DFT results

The reaction O-H* + MoCl5 → O-MoCl4* + HCl at a full inhibitor layer of acetylacetone (enol) (bound by Hacac + OH* → C5H7O2* + H2O; 3.3 per nm²) on amorphous HfO2 with 6.7×10¹⁴ OH/cm² (1.19 nm² cell, gas at 10 Pa) was studied in transition-state theory on optB88-vdW//r²SCAN+rVV10 (remark: not checked against measurements; an electron may have moved between the precursor and the surface; from a constrained structure, not a true saddle; one patch of a glass that a learned potential made; the adsorbed precursor is ionized, so this holds only at about one per cell; with estimated vibrations), where its Arrhenius activation energy of the reaction from the adsorbed state (400 °C) equals 1.10 eV and its log10 of the rate constant of the reaction from the adsorbed state in s⁻¹ (400 °C) equals 2.3. Within r²SCAN+rVV10, MoCl5 adsorbed on a full inhibitor layer of CF3C2H4SH (bound by CF3C2H4SH → C3H4SF3* + ½ H2; 5.6 per nm²) on bare TiN(100) (1.78 nm² cell) is found to have a shortest distance from the molecule's Cl to an inhibitor's F of 3.16 Å, a height of the precursor's Mo above the undisturbed layer's top heavy atom of 3.4 Å and a net Bader charge of the adsorbed molecule of -0.05 e.